rhombohedral HfNbC2 [R-3m], (11-20) facet, 6.4 Å thin film / DFT-PBE / WF: 3.63 eV
Al2O3 [R3m], Pb substituting for Al (6-fold site), 1 in 14 / WC (remark: doubtful: it includes the strain energy of another functional's geometry) / substitutional energy: 6.41 eV
cubic iron (Fe) [Fm-3m], (111) facet, 21.6 Å thin film / DFT (LDA) (remark: doubtful) / near-Fermi-level density of states (DOS, window half-width ≈ 0.2 eV): 1.798 states/eV per atom
trigonal InSc3Al2N6 [P3m1], Pb_{Sc} center (site 2 of 3), 1 out of 9 / DFT-PBE / lattice parameter a: 3.416 Å / c-axis lattice parameter: 16.38 Å / mean dopant-site bond length (CN = 4): 2.317 Å / volumetric strain based on volume per atom: 2.316 %
AuCd-type MoIr, (001) facet, 9.6 Å thin film / DFT-r2SCAN / near-Fermi-level density of states (DOS, window half-width ≈ 0.2 eV): 0.913 states/eV per atom
orthorhombic zirconium (Zr) [Cmcm], Ca_{Zr} center, doped with 3.12% calcium and biaxially strained by -1.5% in the (10-10) plane / DFT-PBE / near-Fermi-level density of states (DOS, window half-width ≈ 0.4 eV): 1.111 states/eV per atom
Pb3Se2Te [C2/c], (010) surface, 13.2 Å film / DFT-r2SCAN / γ_surf: 0.29 J/m^2
Sr2Mg3InAg2 [I4mm] / DFT-PBEsol / near-Fermi-level density of states (DOS, window half-width ≈ 0.4 eV): 0.547 states/eV per atom
tetragonal FePtNi6 [P4/mmm], Fe_{Ni}× center (next to 8 Ni and 4 Pt), simulation box of 32 atoms / DFT-r2SCAN / near-Fermi-level density of states (DOS, window half-width ≈ 0.4 eV): 0.873 states/eV per atom / degree of spin polarisation around EF: -63.96 % / total spin moment ms of the cell: 33.38 μB / maximum local spin moment: 3.175 μB
hexagonal cesium magnesium chloride [P6_3/mmc], Cu_{i}× center, simulation box of 30 atoms / PBEsol+D3 (remark: doubtful: the moment doesn't fit the electron count, so bands are partly filled on this k-mesh) / total spin moment ms of the cell: 0.750 μB / maximum local spin moment: 0.343 μB
A-type scandium oxide, (0001) facet, 5.6 Å thin film / DFT-PBEsol / electron affinity: 3.16 eV
rhombohedral Zn2PI [R3m], freestanding sheet, 3-layer / PBE+D3 (remark: doubtful) / E_vac − E_VBM: 4.40 eV
monoclinic Zr2TiPdSi4 [Pm], Ga_{Si} center (site 2 of 4), 6.25% Ga doping / DFT-r2SCAN / near-Fermi-level density of states (DOS, window half-width ≈ 0.4 eV): 0.509 states/eV per atom
rhombohedral ZnCdC2O6 [R-3] / PBEsol+D3(BJ) / hole effective mass mh* harmonically averaged over directions: 1.696 mₑ / CdCO3–ZnCO3 mixing energy (R-3c endmembers as reference): -0.153 meV per atom
Al2B3N5 [R3m], Si substituting for B (site 1 of 3), 1 in 12 / MACE-MPA-0 (machine-learned potential) / substitutional energy: 0.27 eV
tetragonal nonacobalt octasulfide (Co9S8) [I4/mmm], I_{S} center (4-fold site), 1 out of 16 / DFT (LDA) / near-Fermi-level density of states (DOS, window half-width ≈ 0.4 eV): 0.492 states/eV per atom
monoclinic CuGaI4 [C2/m], freestanding sheet, 2-layer / PBE+D3(BJ) / WF: 4.98 eV
rhombohedral ordered Sc0.6Al0.4N [R-3m], V_{Al}× center, simulation box of 40 atoms / DFT-PBE (remark: doubtful: the moment doesn't fit the electron count, so bands are partly filled on this k-mesh) / total spin moment ms of the cell: 1.519 μB / maximum local spin moment: 0.203 μB
rock-salt CsCl [Fm-3m], (110) surface, 14.6 Å film / DFT-PBEsol / avg. NN distance rNN: 3.358 Å / geometric slab thickness excluding atomic radii: 12.00 Å / min. internuclear distance: 3.326 Å
tetragonal Fe5Co4Pt [P4/mmm] / DFT-PBEsol / near-Fermi-level density of states (DOS, window half-width ≈ 0.4 eV): 0.824 states/eV per atom / degree of spin polarisation around EF: -53.29 % / maximum local spin moment: 2.789 μB
trigonal AuInTe2 [P3m1], (11-20) facet, 6.8 Å thin film / DFT (LDA) / E_vac − E_VBM: 5.11 eV
orthorhombic niobium pentoxide (Nb2O5) [Pmmn], (010) facet, 12.8 Å thin film / DFT (LDA) / electron affinity: 5.05 eV [experimental value: Nb2O5 (phase not stated): electron affinity = 4.33 eV]
LiBeIrCu [F-43m], neutral Li-on-Be antisite, 32-atom cell, from the pure elements / DFT-r2SCAN / E_f: 1.33 eV
FeAlF5 [Immm], (100) surface, 3.6 Å film / DFT-PBE (remark: doubtful: it includes the strain energy of another functional's geometry) / γ_surf: 0.51 J/m^2
trigonal ordered CdSe0.5Te0.5 [P3m1], (11-20) facet, 6.8 Å thin film / HSE06@PBE / E_vac − E_VBM: 6.10 eV
CoAuIn2Al2 [R-3m], (11-20) surface, 8.4 Å film / DFT-r2SCAN (remark: doubtful) / near-Fermi-level density of states (DOS, window half-width ≈ 0.2 eV): 0.565 states/eV per atom
orthorhombic Ir7Pt [Cmmm], V_{Ir}× center (site 3 of 4), supercell of 32 atoms, under iridium-rich conditions / DFT-r2SCAN / E_f: 1.55 eV
monoclinic WIrO4 [P2_1/c], (001) facet, 5.2 Å thin film / DFT-r2SCAN / near-Fermi-level density of states (DOS, window half-width ≈ 0.2 eV): 0.562 states/eV per atom
hexagonal MnIn2TiO6 [P-6m2], Sn_{In} center, 1 out of 6 / DFT (LDA) / near-Fermi-level density of states (DOS, window half-width ≈ 0.4 eV): 0.229 states/eV per atom / degree of spin polarisation around EF: -16.71 % / total spin moment ms of the cell: 10.7 μB / maximum local spin moment: 3.188 μB
C14 Mg2Y, V_{Y}× center, supercell of 36 atoms, under yttrium-rich conditions / DFT-PBE (remark: doubtful: it includes the strain energy of another functional's geometry) / E_f: 1.83 eV
PbSO3 [P21/m], Ga substituting for Pb, 1 in 6 / PBE0@PBE / theoretical energy of the lowest unoccupied state relative to the highest occupied state: 2.485 eV / total spin moment ms of the cell: 1 μB / maximum local spin moment: 0.349 μB
W3S5Se, V_{W}× center (next to 4 S and 2 Se) in a sheet, simulation box of 27 atoms / DFT-PBE (remark: doubtful) / WF: 5.12 eV